Computed values

| Compound | Symmetry | Case | Theory | Result |
|---|---|---|---|---|
| Li<sub>2</sub>W<sub>2</sub>O<sub>7</sub> (lithium tungsten oxide) | P-1, no. 2 | - | r2SCAN+rVV10 | net magnetization 0.0 μB/atom |
| Y<sub>10</sub>S<sub>19</sub> (yttrium sulfide) | P4<sub>2</sub>/n, no. 86 | - | r2SCAN+rVV10 | mean atomic volume 20 Å3/atom |
| CaTi(BO3)2 | R-3 | neutral Ti vacancy, Ti-rich | DFT-r2SCAN | ΔE<sub>f</sub> 15.8 eV |
| CoIn2 | Fddd | - | DFT-PBEsol | bulk modulus B<sub>0</sub> 104 GPa |
| Ca-Pd-Ag compound CaPd<sub>2</sub>Ag | I4/mmm, no. 139 | - | DFT-r2SCAN | net magnetization 0.0 μB/atom |
| Ca-Ga-Sn compound CaGaSn | P6<sub>3</sub>/mmc, no. 194 | - | DFT-r2SCAN | net magnetization 0.0 μB/atom |
| Ni<sub>20</sub>Si<sub>12</sub>O | P-31m, no. 162 | without spin polarization | DFT-r2SCAN | E<sub>form</sub> -0.5 eV per atom |
| LaMn<sub>2</sub>B<sub>6</sub> (lanthanum manganese boride) | Immm, no. 71 | without spin polarization | DFT-r2SCAN | mean atomic volume 9 Å3/atom |
| YNb2Ga4 | I4/mmm | (101) surface | RPBE | E<sub>ads</sub>(H) from RPBE -0.34 eV; E<sub>ads</sub>(N) from RPBE -0.66 eV; RPBE adsorption energy difference E<sub>ads</sub>(H) − E<sub>ads</sub>(N) 0.32 eV |
| Ni<sub>2</sub>ZnSb (nickel zinc antimonide) | Fm-3m, no. 225 | - | DFT-r2SCAN | calculated density 9.28 g/cm^3; energy above the lowest-energy combination of other phases 175 meV/atom; crystal binding energy relative to isolated atoms 3.41 eV per atom; density of states at the Fermi energy 0.33 per eV per atom |
| Pr5PdSb2 | Pnma | - | r2SCAN+rVV10 | mean atomic volume 30 Å3/atom |
| orthorhombic Cs2LiGaP2 | Ibam | - | r2SCAN+rVV10 | net magnetization 0.0 μB/atom |
| Pr<sub>3</sub>Pd<sub>4</sub>Ge<sub>4</sub> (praseodymium palladium germanide) | Immm, no. 71 | - | DFT-r2SCAN | bulk modulus B<sub>0</sub> 108 GPa |
| Tl2ZnSnTe4 | I-42m | - | DFT-HSE06 | net magnetization 0.0 μB/atom |
| Ba2Ti5O9 | P4/mmm | - | DFT-r2SCAN | E<sub>form</sub> -3.1 eV per atom |
| HfSe2S | P21/m | - | G0W0@r2SCAN (with r2SCAN's spin-orbit coupling added) | theoretical E<sub>g</sub>^dir (G0W0+SOC) 1.54 eV; theoretical offset of the smallest direct gap above the band gap in G0W0 with SOC 0.18 eV |